Calculated properties

PBEsol ΔSCF on r²SCAN geometries gives an As$_{\mathrm{Te}}$-Cl$_{\mathrm{Te}}$ pair in CdTe (charge 0, atom: Cd with 1 As at 2.54 Å and 2 Te at 2.82 Å, 2.5 Å from the defect) (remark: such values missed their lab check, which had only other elements) a ΔE$_B$(Cd 3d) relative to the perfect crystal of 0.02 eV.
HSE06 ΔSCF on r²SCAN geometries gives Cd on In's site next to a vacancy of P in zinc-blende InP (F-43m) (charge +2, atom: Cd with 3 P at 2.48 Å, part of the defect) (remark: such values missed their lab check, which had only other elements; one k-point can split like atoms by about 0.3 eV) a Cd 3d core-level shift with respect to Cd_In in the -1 charge state of 1.33 eV.